DFT results

| Formula | Space group | Theory | Ratio of absorption cross-section to particle volume for a small sphere suspended in water at wavelengths of 400 to 700 nm [μm²/μm³] | Ratio of absorption cross-section to particle volume for a small sphere suspended in water at wavelengths of 700 to 1350 nm [μm²/μm³] |
|---|---|---|---|---|
| La3GeC | Pmc21 | r²SCAN | 14 | 5.1 |